Calculated properties

Formula	Symmetry	Case	Theory	Shortest Pb–S bond length, q = 0 [Å]	Pb off-site displacement, q = 0 [Å]	Shortest Pb–S bond length, q = -1 [Å]	Pb off-site displacement, q = -1 [Å]	Shortest Pb–S bond length, q = -2 [Å]	Pb off-site displacement, q = -2 [Å]
2H-molybdenum disulphide	P6_3/mmc	Pb incorporated on the Mo sublattice (Pb_Mo)	HSE06 hybrid DFT	2.58	0.05	2.56	0.07	2.56	0.08